First-principles data

Q: What does GGA-PBEsol give for Sr3Zn2Sn2 (Immm) (-3% biaxial strain in the (001) plane)?
A: The volume is 29.0 Å³ per atom.